Within DFT-PBEsol, Ce3TaO6Cl3 in P6_3/m (+1.6% biaxial strain in the (0001) plane) is found to have a net magnetization of 0.15 Bohr magnetons per atom.
Within DFT-PBEsol, NbTi3O8 in C2/m is found to have a unit-cell parameter a of 9.314 angstrom, a lattice constant b of 5.925 angstrom, a length of lattice vector c of 4.657 angstrom, a calculated density of 4.711 g/cm^3, an average distance from each atom to its closest neighbor of 1.966 angstrom and a lattice parameter β (conventional cell) of 90.45 °.
Sn4SSeTe6 in Pm was studied in rev-vdW-DF2, where its calculated density equals 6.335 g/cm^3, its average distance from each atom to its closest neighbor equals 2.876 angstrom, its unit-cell parameter a equals 7.279 angstrom, its lattice constant b equals 4.189 angstrom, its length of lattice vector c equals 11.63 angstrom and its lattice parameter β (conventional cell) equals 92.43 °.
Within revPBE, KBiHf2O6 in Amm2 is found to have an E_form of -2.55 eV/atom.
MgV2O4 in I4_1/amd (+1% biaxial strain in the (001) plane) was studied in vdW-DF-cx, where its net magnetization equals 0.00 Bohr magnetons per atom.
Within DFT (LDA), VCr2N3 in P-6m2 is found to have an E_form of -1.17 eV/atom.
Within MACE-MPA-0 (machine-learned potential), Ge2Sc2SeTe4 in Cm is found to have a lowest Γ-point phonon frequency excluding acoustic modes (imaginary reported as negative) of -64.00 1/cm.
Pb2MgS2Se in P3m1 was studied in revPBE, where its mh* (harmonic average over directions) equals 0.244 m_0.
TiMo in Pm-3m (on the lattice of WMo) was studied in DFT-r2SCAN, where its average DOS within approximately ±0.2 eV of the Fermi level equals 1.729 states/eV per atom and its average vF equals 4.238 10⁵ m/s.
Fe3Co2Ni3 in P-4m2 was studied in DFT-PBE, where its calculated band gap Eg equals 0.00 eV.
calcium metaniobate in P4_2/mnm (-3.6% biaxial strain in the (001) plane) was studied in rSCAN, where its average electron effective mass equals 1.37 m_0.
Within MS2, Ta2S5 in C2/m (remark: doubtful: it includes the strain energy of another functional's geometry) is found to have an E_form of -0.68 eV/atom.
Within MACE-MPA-0 (machine-learned potential), TaVCSi in R3m (+1.5% biaxial strain in the (0001) plane) is found to have a strain energy per atom of 4.586 meV/atom and a mean in-plane stress (negative in compression) of 3.749 GPa.
Within DFT-PBE, TiTaCSi in R3m (at 3 GPa) is found to have an atomic volume of 13.4 Å³/atom.
Al3V3N8 in R-3m (-4.5% biaxial strain in the (0001) plane, other dimensions held) was studied in DFT-PBE, where its strain energy per atom equals 74.96 meV/atom and its mean in-plane stress (negative in compression) equals -29.42 GPa.
TiSiC2 in P3m1 (-1.5% biaxial strain in the (0001) plane) was studied in DFT-HSE06, where its calculated band gap Eg equals 1.80 eV.
SnTiO2S in P4/mmm was studied in SevenNet-0 (machine-learned potential), where its lowest Γ-point phonon frequency excluding acoustic modes (imaginary reported as negative) equals -314.4 1/cm.
Pb2CdSe3 in P-3m1 was studied in DFT-r2SCAN, where its atomic volume equals 27.1 Å³/atom.
InAl2N3 in P3m1 (-3% biaxial strain in the (0001) plane) was studied in GW (G0W0 from PBE), where its calculated direct band gap equals 1.897 eV.
Within DFT-PBEsol, CsKS in F-43m is found to have a calculated density of 2.920 g/cm^3, an average distance from each atom to its closest neighbor of 3.353 angstrom, a unit-cell parameter a of 7.742 angstrom and an average of the 8 shortest interatomic distances from the S site of 3.353 angstrom.
Within DFT-HSE06, cadmium aluminum oxide in Pnma is found to have a calculated direct band gap of 4.033 eV.
copper antimony ditelluride in R-3m was studied in MACE-MPA-0 (machine-learned potential), where its E_form equals -0.03 eV/atom.
Within MACE-MPA-0 (machine-learned potential), NiCu2 in Immm is found to have an E_form of 0.03 eV/atom.
Within DFT-r2SCAN, VSiC2 in P3m1 (no spin) is found to have an average DOS within approximately ±0.4 eV of the Fermi level of 0.521 states/eV per atom and a total energy referenced to the ferromagnetically initialised calculation of 58.06 meV per V atom.